formula	space group	system	functional	remark	result
cubic Rb<sub>2</sub>S	-	(111) facet, 13.6-Å-thick slab	GGA-PBE	-	E<sub>vac</sub> − E<sub>CBM</sub> 1.13 eV
CdCaF<sub>4</sub>	P4/mmm, No. 123	-	GGA-PBE	-	V/N 13.9 Å³ per atom
IrCo2Ni3Al6	Fmmm	Cu substituting for Ni (8-fold site), 1 in 6	PET-OMat-S (machine-learned potential)	-	substitution energy E<sub>sub</sub> 0.90 eV
Bi<sub>2</sub>Ca	Cmcm, No. 63	(001) facet, 4.5-Å-thick slab	DFT-LDA	doubtful: it includes the strain energy of another functional's geometry	surface energy γ 0.62 J/m²
V<sub>2</sub>Hf<sub>2</sub>GeSi	P4mm, No. 99	neutral germanium-on-silicon antisite defect (Ge<sub>Si</sub>), supercell of 24 atoms	r2SCAN+SOC	-	DOS near E<sub>F</sub> (about ±0.4 eV) 0.421 states/eV per atom
Ir<sub>2</sub>TiWO<sub>8</sub>	Immm, No. 71	(010) facet, 9.7-Å-thick slab	GGA-PBE	-	surface energy γ 1.44 J/m²
VTi<sub>2</sub>CN<sub>2</sub>	P-3m1, No. 164	(10-10) facet, 7.8-Å-thick slab	GGA-PBE	doubtful	DOS near E<sub>F</sub> (about ±0.2 eV) 0.588 states/eV per atom
ordered Hf<sub>0.75</sub>Zr<sub>0.25</sub>O<sub>2</sub>	Amm2, No. 38	neutral zirconium-on-hafnium antisite defect (ZrHf) (site 2 of 2), vs. pure elements, 24 atoms/cell	GGA-PBE	doubtful	E<sub>form</sub> 0.23 eV
B2 AlCo	Pm-3m, No. 221	(110) facet, 22.2-Å-thick slab	RPBE	doubtful: it includes the strain energy of another functional's geometry	surface energy γ 1.94 J/m²
ordered Hf<sub>0.5</sub>Zr<sub>0.5</sub>O<sub>2</sub>	P2<sub>1</sub>/m, No. 11	-	HSE	-	calculated direct gap E<sub>g</sub>,dir 6.018 eV
Al<sub>5</sub>GaN<sub>6</sub>	P31m, No. 157	(10-10) facet, 9.4-Å-thick slab	GGA-PBE	-	surface energy γ 2.20 J/m²
Na6HgSb	P-6m2	neutral Sb-on-Na antisite (site 2 of 2), 24-atom cell	GGA-PBEsol	-	DOS near E<sub>F</sub> (about ±0.4 eV) 0.308 states/eV per atom
rutile-type IrO<sub>2</sub>	-	neutral boron interstitial (B<sub>i</sub>), supercell of 24 atoms	GGA-PBE	-	displacement d<sub>max</sub> of the most displaced host atom 0.337 Å
CdPt<sub>2</sub>Sr<sub>2</sub>	Immm, No. 71	(100) facet, 9.1-Å-thick slab	DFT-LDA	-	work function φ 3.28 eV
SnGe4Si	Imm2	(010) surface, 8.2 Å film, hydrogen-capped	HSE	-	calculated E<sub>gap</sub> 1.51 eV
Sn<sub>2</sub>ZnMgO<sub>6</sub>	R3, No. 146	-	r2SCANh	-	calculated E<sub>gap</sub> 3.05 eV